Q: What does HSE06 give for Ge₇Si₉ (space group P1, No. 1)?
A: The calculated least direct gap is 1.12 eV and the calculated band gap with spin-orbit coupling is 0.97 eV.

Task: estimate the HSE06 result for NpRbS₂ (space group P6₃/mmc, No. 194).
Answer: calculated least direct gap 1.40 eV

Q: What does HSE06 give for KMn6(P3O10)(P2O7)2 (space group P21/m)?
A: The calculated least direct gap is 5.41 eV.

Task: estimate the HSE06 result for TlSH (space group Cmcm, No. 63).
Answer: calculated least direct gap 1.72 eV, calculated band gap with spin-orbit coupling 1.09 eV and calculated least direct gap with spin-orbit coupling 1.57 eV

Q: What does r2SCAN+rVV10 give for C₁₁H₉AgCl₄N₂O₂ (space group P2₁, No. 4)?
A: The calculated least direct gap is 2.52 eV.

Q: What does HSE06 give for Al₂Rb₂Sb₂O₇ (space group P-3m1, No. 164)?
A: The calculated least direct gap is 4.82 eV, the calculated band gap with spin-orbit coupling is 4.64 eV and the calculated least direct gap with spin-orbit coupling is 4.81 eV.

Task: estimate the HSE06 result for C₅H₅O₃N (space group P-1, No. 2).
Answer: calculated least direct gap 4.70 eV and calculated band gap with spin-orbit coupling 4.56 eV

Task: estimate the r2SCAN+rVV10 result for KRb₅H₆ (space group C2/m, No. 12).
Answer: calculated least direct gap 3.30 eV

Task: estimate the HSE06 result for Li2PbPuSe4 (space group P2/m).
Answer: calculated least direct gap 0.52 eV

Q: What does HSE06 give for Ag₂Sr₂F₇ (space group C2/m, No. 12)?
A: The calculated least direct gap is 1.36 eV.

Task: estimate the HSE06 result for C₃H₅N₅O₆ (space group P-1, No. 2).
Answer: calculated least direct gap 3.69 eV and calculated band gap with spin-orbit coupling 3.64 eV

Q: What does HSE06 give for NaCu₂CmF₈ (space group I422, No. 97)?
A: The calculated least direct gap is 4.64 eV and the calculated band gap with spin-orbit coupling is 3.99 eV.